Simulation summary

* LaPdCuLi [R3m]: WC (remark: doubtful: it includes the strain energy of another functional's geometry) heat of formation -0.34 eV per atom
* SrPdSn₂ [Cmcm]: GGA-PBEsol (remark: without LO-TO splitting) maximum zone-center phonon frequency (no LO-TO splitting) 199 cm⁻¹
* AuInGeS₄ [I-4]: WC heat of formation -0.32 eV per atom
* Lu3CAs [Cmcm]: r²SCAN+SOC mean density of states in a window of roughly ±0.2 eV centred on E_F 0.603 states/eV per atom
* Ti₅Fe₄Au [P4/mmm]: optB88-vdW mean density of states in a window of roughly ±0.2 eV centred on E_F 0.501 states/eV per atom
* C14H14I2N2OZn [P-1]: HSE06+D3 atomic volume 12.6 Å³ per atom
* Ca3RhCu [P21/m], -0.8% biaxial strain in the (100) plane: AM05 (remark: doubtful) mean density of states in a window of roughly ±0.2 eV centred on E_F 0.367 states/eV per atom
* SnSe2 [Pa-3]: DFT-LDA heat of formation -0.21 eV per atom [experimental value: SnSe2 (P-3m1): formation enthalpy = -124.7 kJ/mol (298 K)]